| Crystal | Space group | System | Functional | Remark | Electronic DOS in a window of about ±0.4 eV centered on the Fermi energy [states/eV per atom] |
|---|---|---|---|---|---|
| Ti4C3N | Pm-3m | - | DFT-PBEsol | - | 0.240 |
| In2SbBi | P4mm | neutral In-on-Sb antisite, 32-atom cell | PBEsol+D3 | - | 0.364 |
| C15 NbCr2 | Fd-3m | W_Nb, 1/8 substitution | DFT-r2SCAN | doubtful | 0.992 |
| AuCuSn2 | R3 | - | DFT-r2SCAN | - | 0.330 |
| YHfTi2 | Pmm2 | - | PW91 | - | 1.337 |
| NbTi3C4 | R-3m | P_C (next to 6 Ti), 1/16 substitution | DFT-PBE | - | 0.270 |
| Hf5NbC2N4 | P-3m1 | Zr_Hf (site 1 of 3), Zr doping level: 6.67% | DFT-PBEsol | - | 0.269 |
| Cu4SnN4 | P-43m | C substituting for N, 25% C | WC | - | 0.617 |